Calculated properties

ωB97M-V//r2SCAN+rVV10 run on Si(100)-(2×1) with H-Si-Si-H surface dimers (one H per dimer atom), reaction Si(nPr)(OMe)3 → Si(nPr)(OMe)2* + OMe* (opening one of the surface's Si-Si bonds; Si(nPr)(OMe)3 = trimethoxy(propyl)silane), 1.18 nm² surface unit cell (remark: r2SCAN+rVV10 missed its lab check on barriers) finished: activation barrier (from the adsorbed state) = 1.62 eV, transition-state energy (relative to the separated reactants) = 1.02 eV
PBEsol ΔSCF on HSE06 geometries run on amorphous HfO2 on amorphous In2O3, In atom (bonded to 4 O at 2.06 to 2.31 Å and 1 N at 2.13 Å; bonded to the added N; 2.4 Å into the amorphous In2O3 from the interface) at an O vacancy with added NH (charge +2; 1.3 Å into the amorphous In2O3 from the interface) in a stack (remark: atoms' shifts narrowly missed their lab check; one small model of the interface; includes a wider rearrangement of the stack) finished: core-level In 3d binding-energy shift (relative to the same atom without the defect) = 0.18 eV, initial-state part of the In 3d shift (relative to the same atom without the defect) = 0.25 eV, final-state (screening) part of the In 3d shift (relative to the same atom without the defect) = -0.07 eV
r2SCAN + Boltzmann transport (3- and 4-phonon and isotope scattering) run on Al1 As1 (remark: only informally compared with measurements) finished: lattice thermal conductivity at 300 K (free paths limited by boundaries to 20 nm) = 9.50 W/(m K), lattice thermal conductivity at 300 K (free paths limited by boundaries to 100 nm) = 27.6 W/(m K), lattice thermal conductivity at 300 K (free paths limited by boundaries to 1000 nm) = 68.8 W/(m K)
r2SCAN+rVV10 run on CH3I-adsorbed hydroxylated α-Al2O3 (0001) surface, 15.3 bridging OH groups/nm², adsorbed as the whole molecule, 0.73 per square nanometre finished: shortest nonbonded distance from adsorbate I to surface O = 2.84 Å, largest change in I-C bond length on adsorption = 0.014 Å, largest change in C-H bond length on adsorption = 0.001 Å
ωB97M-V//ωB97X-D3(BJ) run on gas-phase oxidative addition RhCp(CO) + HI → RhHCpI(CO) (remark: this method missed its lab check on transition metals' reaction enthalpies) finished: reaction enthalpy at 298 K = -206.5 kJ/mol, Gibbs energy of reaction at 100 °C and 1 bar = -148.6 kJ/mol, Gibbs energy of reaction at 200 °C and 1 bar = -132.6 kJ/mol, Gibbs energy of reaction at 300 °C and 1 bar = -116.5 kJ/mol, Gibbs energy of reaction at 400 °C and 1 bar = -100.5 kJ/mol
DFT-PBEsol run on yttrium-doped wurtzite AlN, 8.33% of cation sites, column-ordered along the c direction, fully relaxed Al44Y4N48 supercell finished: longitudinal sound speed along c at open circuit = 10.05 km/s
rev-vdW-DF2 run on CO/Co(0001), 0.85 nm² surface supercell (remark: not checked against measurements) finished: mean adsorption energy per adsorbate (negative if bound) (1.2 per nm²) = -1.79 eV, mean adsorption energy per adsorbate (negative if bound) (4.7 per nm²) = -1.83 eV, mean adsorption energy per adsorbate (negative if bound) (7.1 per nm²) = -1.82 eV, mean adsorption energy per adsorbate (negative if bound) (9.4 per nm²) = -1.83 eV, mean adsorption energy per adsorbate (negative if bound) (10.6 per nm²) = -1.71 eV, mean adsorption energy per adsorbate (negative if bound) (11.8 per nm²) = -1.65 eV
DFT-r2SCAN run on P21/c monoclinic phase of Hf0.5Zr0.5O2 with Ti dopants occupying 9.38% of cation sites, fully relaxed, single Zr15Hf14Ti3O64 SQS (remark: not checked against measurements) finished: mean optical permittivity = 4.87